Ba3Sc4O9 [No. 166] was studied in r2SCAN, where its K_0 equals 131 GPa. Within r2SCAN, the (010) surface of Rb6Si10O23 [Amm2] (remark: perhaps lowered by a distortion) is found to have a surface energy per unit area of 1.26 J/m^2. chalcopyrite zinc silicon arsenide was studied in HSE06 with spin-orbit coupling where it matters, at 300 K, where its density of states effective mass for electrons m_de with the HSE06 hybrid functional equals 0.54 m0. Al2TeSe4 [No. 87] was studied in Boltzmann equation in r2SCAN, where its off-diagonal fraction κ_OD/κ_L at 300 K (BTE, r2SCAN) equals 2.09 %, its max/min LTC anisotropy at 300 K (DFT-r2SCAN + BTE) equals 1.65, its r2SCAN BTE phonon thermal conductivity κ_ph in the direction of poorest heat conduction at 300 K equals 3.61 W/m-K, its ⟨Γ/ω⟩ (phonon BTE, r2SCAN, 300 K) equals 1.35 % and its lattice thermal conductivity (κ_xx + κ_yy + κ_zz)/3 at 300 K (r2SCAN, BTE) equals 4.39 W/m-K. Within r2SCAN+U, K2V3O8 [No. 100] is found to have a V/N of 16.0 Å3/atom. A15 Zr3Sn(211) surface was studied in r2SCAN, where its work function Φ equals 3.61 eV. Within r2SCAN, the (110) surface of MgZnO2 [Pna21] is found to have a surface energy per unit area of 1.32 J/m^2. Within r2SCAN, the (001) surface of BaMg4Ag [Pmma] is found to have a work function Φ of 2.25 eV. Within r2SCAN, CaTaN2 [R-3m] is found to have a minimum principal-axis plasma energy ħω_p,min of 3.94 eV, an E_p,mid/E_p,max of the three principal plasma energies of 1, a solar absorptance of a flat surface of 50 %, a visible light transmittance of a film 10 nm thick of 57 %, a negative of the ratio of the real to the imaginary part of the permittivity at 633 nm of 0.00 and a power reflection coefficient at 633 nm of 24 %. Within r2SCAN, Li4Sr3Ge2N6 [No. 12] is found to have a net magnetization of 0.00 μ_B/atom. pyrochlore cerium zirconate was studied in r2SCAN, where its ΔH_f equals -3.77 eV/atom. Within r2SCAN, V6MnGa [No. 200] is found to have a ΔH_f of -0.17 eV/atom.